DFT results

According to r²SCAN, Sc₄GeN₂S (space group P6̄m2) has an interband ε2 (3 eV) of 8.6 and an interband ε2 (5 eV) of 6.6.